formula; space group; method; result
Ga₅IrTi₆; Immm, no. 71; DFT (r2SCAN); "plasma frequency 2.38 eV; root-mean-square Fermi velocity 2.26 ×10⁵ m/s; resistivity–mean free path product (ρλ) 21.4 ×10⁻¹⁶ Ω m²; smallest intraband plasma frequency 1.81 eV; maximum plasma frequency 2.76 eV; product of resistivity and electron mean free path along the most favourable axis 15.7 ×10⁻¹⁶ Ω m²"
Co₂Ga₃Y; Cmcm, no. 63; DFT (r2SCAN); "plasma frequency 2.74 eV; root-mean-square Fermi velocity 2.94 ×10⁵ m/s; resistivity–mean free path product (ρλ) 20.3 ×10⁻¹⁶ Ω m²; smallest intraband plasma frequency 2.63 eV; maximum plasma frequency 2.83 eV; product of resistivity and electron mean free path along the most favourable axis 17.6 ×10⁻¹⁶ Ω m²"
IrTaZn₂; Pmmn, no. 59; DFT (r2SCAN); "plasma frequency 3.51 eV; root-mean-square Fermi velocity 4.72 ×10⁵ m/s; resistivity–mean free path product (ρλ) 20.5 ×10⁻¹⁶ Ω m²; smallest intraband plasma frequency 3.23 eV; maximum plasma frequency 3.95 eV; product of resistivity and electron mean free path along the most favourable axis 15.1 ×10⁻¹⁶ Ω m²"
Ag₆Ca₁₂In; Im-3, no. 204; DFT (r2SCAN); "plasma frequency 2.33 eV; root-mean-square Fermi velocity 2.88 ×10⁵ m/s; resistivity–mean free path product (ρλ) 28.5 ×10⁻¹⁶ Ω m²"
TaFe4Pd; F-43m; DFT (r2SCAN); "plasma frequency 3.05 eV; root-mean-square Fermi velocity 4.00 ×10⁵ m/s; resistivity–mean free path product (ρλ) 23.9 ×10⁻¹⁶ Ω m²; transport spin polarization 58 %"
Ca₂In₅Mg; I4/mmm, no. 139; DFT (r2SCAN); "plasma frequency 6.09 eV; root-mean-square Fermi velocity 9.48 ×10⁵ m/s; resistivity–mean free path product (ρλ) 13.5 ×10⁻¹⁶ Ω m²; smallest intraband plasma frequency 5.70 eV; maximum plasma frequency 6.28 eV; product of resistivity and electron mean free path along the most favourable axis 13.0 ×10⁻¹⁶ Ω m²"
Ca6Ag2P; P21/c; DFT (r2SCAN); "plasma frequency 2.25 eV; root-mean-square Fermi velocity 3.75 ×10⁵ m/s; resistivity–mean free path product (ρλ) 38.6 ×10⁻¹⁶ Ω m²; smallest intraband plasma frequency 2.03 eV; maximum plasma frequency 2.36 eV; product of resistivity and electron mean free path along the most favourable axis 35.1 ×10⁻¹⁶ Ω m²"
HfN₄NbTi₂; P2/m, no. 10; DFT (r2SCAN); "plasma frequency 6.98 eV; root-mean-square Fermi velocity 6.86 ×10⁵ m/s; resistivity–mean free path product (ρλ) 7.22 ×10⁻¹⁶ Ω m²; smallest intraband plasma frequency 6.19 eV; maximum plasma frequency 7.52 eV; product of resistivity and electron mean free path along the most favourable axis 6.38 ×10⁻¹⁶ Ω m²"
Ba5CaMg6; Immm; DFT (r2SCAN); "plasma frequency 2.67 eV; root-mean-square Fermi velocity 3.63 ×10⁵ m/s; resistivity–mean free path product (ρλ) 26.8 ×10⁻¹⁶ Ω m²; smallest intraband plasma frequency 2.58 eV; maximum plasma frequency 2.74 eV; product of resistivity and electron mean free path along the most favourable axis 25.7 ×10⁻¹⁶ Ω m²"
YPtZn4; Cmcm; DFT (r2SCAN); "plasma frequency 4.76 eV; root-mean-square Fermi velocity 5.80 ×10⁵ m/s; resistivity–mean free path product (ρλ) 13.3 ×10⁻¹⁶ Ω m²; smallest intraband plasma frequency 3.91 eV; maximum plasma frequency 5.92 eV; product of resistivity and electron mean free path along the most favourable axis 8.86 ×10⁻¹⁶ Ω m²"
Sc6InS4; Cmcm; DFT (r2SCAN); "plasma frequency 2.20 eV; root-mean-square Fermi velocity 2.61 ×10⁵ m/s; resistivity–mean free path product (ρλ) 29.9 ×10⁻¹⁶ Ω m²; smallest intraband plasma frequency 1.64 eV; maximum plasma frequency 2.58 eV; product of resistivity and electron mean free path along the most favourable axis 22.3 ×10⁻¹⁶ Ω m²"
GeIrTm; Pnma, no. 62; DFT (r2SCAN); "plasma frequency 2.58 eV; root-mean-square Fermi velocity 3.98 ×10⁵ m/s; resistivity–mean free path product (ρλ) 31.7 ×10⁻¹⁶ Ω m²; smallest intraband plasma frequency 2.04 eV; maximum plasma frequency 2.83 eV; product of resistivity and electron mean free path along the most favourable axis 24.7 ×10⁻¹⁶ Ω m²"
Ag₂GaLa₃; P-3m1, no. 164; DFT (r2SCAN); "plasma frequency 2.73 eV; root-mean-square Fermi velocity 3.07 ×10⁵ m/s; resistivity–mean free path product (ρλ) 23.2 ×10⁻¹⁶ Ω m²; smallest intraband plasma frequency 2.59 eV; maximum plasma frequency 2.79 eV; product of resistivity and electron mean free path along the most favourable axis 22.5 ×10⁻¹⁶ Ω m²"
Hf₂MoRu; P4/mmm, no. 123; DFT (r2SCAN); "plasma frequency 6.37 eV; root-mean-square Fermi velocity 6.15 ×10⁵ m/s; resistivity–mean free path product (ρλ) 7.74 ×10⁻¹⁶ Ω m²; smallest intraband plasma frequency 6.03 eV; maximum plasma frequency 6.54 eV; product of resistivity and electron mean free path along the most favourable axis 7.15 ×10⁻¹⁶ Ω m²"
ordered Mg₂.₅Zn₂.₅Rh; C2/m, no. 12; DFT (r2SCAN); "plasma frequency 5.33 eV; root-mean-square Fermi velocity 6.80 ×10⁵ m/s; resistivity–mean free path product (ρλ) 12.8 ×10⁻¹⁶ Ω m²; smallest intraband plasma frequency 3.41 eV; maximum plasma frequency 6.18 eV; product of resistivity and electron mean free path along the most favourable axis 10.0 ×10⁻¹⁶ Ω m²"
Am₃O₃S; R-3, no. 148; DFT (r2SCAN); "plasma frequency 0.55 eV; root-mean-square Fermi velocity 0.53 ×10⁵ m/s; resistivity–mean free path product (ρλ) 92.8 ×10⁻¹⁶ Ω m²; smallest intraband plasma frequency 0.45 eV; maximum plasma frequency 0.60 eV; product of resistivity and electron mean free path along the most favourable axis 80.8 ×10⁻¹⁶ Ω m²"
CuZn2Ga; Cmcm; DFT (r2SCAN); "plasma frequency 6.84 eV; root-mean-square Fermi velocity 9.21 ×10⁵ m/s; resistivity–mean free path product (ρλ) 11.2 ×10⁻¹⁶ Ω m²; smallest intraband plasma frequency 5.01 eV; maximum plasma frequency 7.65 eV; product of resistivity and electron mean free path along the most favourable axis 9.37 ×10⁻¹⁶ Ω m²"
CrHfSi; P4/nmm, no. 129; DFT (r2SCAN); "plasma frequency 3.39 eV; root-mean-square Fermi velocity 4.26 ×10⁵ m/s; resistivity–mean free path product (ρλ) 19.2 ×10⁻¹⁶ Ω m²; smallest intraband plasma frequency 1.98 eV; maximum plasma frequency 3.91 eV; product of resistivity and electron mean free path along the most favourable axis 14.5 ×10⁻¹⁶ Ω m²"
Ga₂Sc₃; I4/mcm, no. 140; DFT (r2SCAN); "plasma frequency 1.27 eV; root-mean-square Fermi velocity 2.11 ×10⁵ m/s; resistivity–mean free path product (ρλ) 73.8 ×10⁻¹⁶ Ω m²; smallest intraband plasma frequency 0.88 eV; maximum plasma frequency 1.80 eV; product of resistivity and electron mean free path along the most favourable axis 39.1 ×10⁻¹⁶ Ω m²"
Eu₂IrLiO₆; P2₁/c, no. 14; DFT (r2SCAN); "plasma frequency 0.57 eV; root-mean-square Fermi velocity 0.47 ×10⁵ m/s; resistivity–mean free path product (ρλ) 82.5 ×10⁻¹⁶ Ω m²; smallest intraband plasma frequency 0.39 eV; maximum plasma frequency 0.71 eV; product of resistivity and electron mean free path along the most favourable axis 59.7 ×10⁻¹⁶ Ω m²"
AgFe₄Ti₅; P4/mmm, no. 123; DFT (r2SCAN); "plasma frequency 3.02 eV; root-mean-square Fermi velocity 3.06 ×10⁵ m/s; resistivity–mean free path product (ρλ) 18.6 ×10⁻¹⁶ Ω m²; smallest intraband plasma frequency 0.66 eV; maximum plasma frequency 3.67 eV; product of resistivity and electron mean free path along the most favourable axis 12.7 ×10⁻¹⁶ Ω m²"
AlCa₂Si₃Zn₄; P-4m2, no. 115; DFT (r2SCAN); "plasma frequency 4.12 eV; root-mean-square Fermi velocity 7.76 ×10⁵ m/s; resistivity–mean free path product (ρλ) 26.1 ×10⁻¹⁶ Ω m²; smallest intraband plasma frequency 1.64 eV; maximum plasma frequency 4.91 eV; product of resistivity and electron mean free path along the most favourable axis 19.0 ×10⁻¹⁶ Ω m²"
Au₂CuPt₃; P-3m1, no. 164; DFT (r2SCAN); "plasma frequency 6.84 eV; root-mean-square Fermi velocity 7.94 ×10⁵ m/s; resistivity–mean free path product (ρλ) 8.50 ×10⁻¹⁶ Ω m²; smallest intraband plasma frequency 5.56 eV; maximum plasma frequency 7.40 eV; product of resistivity and electron mean free path along the most favourable axis 7.12 ×10⁻¹⁶ Ω m²"
AlRh₂Zn; Pmma, no. 51; DFT (r2SCAN); "plasma frequency 5.58 eV; root-mean-square Fermi velocity 7.63 ×10⁵ m/s; resistivity–mean free path product (ρλ) 12.4 ×10⁻¹⁶ Ω m²; smallest intraband plasma frequency 5.24 eV; maximum plasma frequency 5.85 eV; product of resistivity and electron mean free path along the most favourable axis 11.0 ×10⁻¹⁶ Ω m²"
Ti3FeNi2; P4/mmm; DFT (r2SCAN); "plasma frequency 4.61 eV; root-mean-square Fermi velocity 3.64 ×10⁵ m/s; resistivity–mean free path product (ρλ) 8.94 ×10⁻¹⁶ Ω m²; smallest intraband plasma frequency 3.71 eV; maximum plasma frequency 5.00 eV; product of resistivity and electron mean free path along the most favourable axis 7.65 ×10⁻¹⁶ Ω m²"
Ga₄Hf₃Pd₂; C2/m, no. 12; DFT (r2SCAN); "plasma frequency 3.32 eV; root-mean-square Fermi velocity 3.33 ×10⁵ m/s; resistivity–mean free path product (ρλ) 16.5 ×10⁻¹⁶ Ω m²; smallest intraband plasma frequency 2.73 eV; maximum plasma frequency 4.14 eV; product of resistivity and electron mean free path along the most favourable axis 10.2 ×10⁻¹⁶ Ω m²"
AcAl₅Rh₂; Immm, no. 71; DFT (r2SCAN); "plasma frequency 4.79 eV; root-mean-square Fermi velocity 6.52 ×10⁵ m/s; resistivity–mean free path product (ρλ) 14.7 ×10⁻¹⁶ Ω m²; smallest intraband plasma frequency 3.53 eV; maximum plasma frequency 5.55 eV; product of resistivity and electron mean free path along the most favourable axis 10.9 ×10⁻¹⁶ Ω m²"
YNiCu4; P-6m2; DFT (r2SCAN); "plasma frequency 4.68 eV; root-mean-square Fermi velocity 4.71 ×10⁵ m/s; resistivity–mean free path product (ρλ) 11.8 ×10⁻¹⁶ Ω m²; smallest intraband plasma frequency 3.94 eV; maximum plasma frequency 5.87 eV; product of resistivity and electron mean free path along the most favourable axis 8.35 ×10⁻¹⁶ Ω m²"
Ag₂Ca₄Pd; R-3m, no. 166; DFT (r2SCAN); "plasma frequency 3.67 eV; root-mean-square Fermi velocity 5.57 ×10⁵ m/s; resistivity–mean free path product (ρλ) 21.2 ×10⁻¹⁶ Ω m²; smallest intraband plasma frequency 3.50 eV; maximum plasma frequency 3.76 eV; product of resistivity and electron mean free path along the most favourable axis 20.2 ×10⁻¹⁶ Ω m²"
ordered La₃Mg₀.₅Zn₀.₅; I4/mmm, no. 139; DFT (r2SCAN); "plasma frequency 2.88 eV; root-mean-square Fermi velocity 3.88 ×10⁵ m/s; resistivity–mean free path product (ρλ) 24.6 ×10⁻¹⁶ Ω m²; smallest intraband plasma frequency 1.53 eV; maximum plasma frequency 3.36 eV; product of resistivity and electron mean free path along the most favourable axis 18.2 ×10⁻¹⁶ Ω m²"
Zr4SiC2; Cmcm; DFT (r2SCAN); "plasma frequency 3.19 eV; root-mean-square Fermi velocity 3.74 ×10⁵ m/s; resistivity–mean free path product (ρλ) 19.1 ×10⁻¹⁶ Ω m²; smallest intraband plasma frequency 2.76 eV; maximum plasma frequency 3.73 eV; product of resistivity and electron mean free path along the most favourable axis 14.2 ×10⁻¹⁶ Ω m²"
NbV2B; Cmcm; DFT (r2SCAN); "plasma frequency 3.52 eV; root-mean-square Fermi velocity 2.96 ×10⁵ m/s; resistivity–mean free path product (ρλ) 12.7 ×10⁻¹⁶ Ω m²; smallest intraband plasma frequency 2.60 eV; maximum plasma frequency 4.08 eV; product of resistivity and electron mean free path along the most favourable axis 9.41 ×10⁻¹⁶ Ω m²"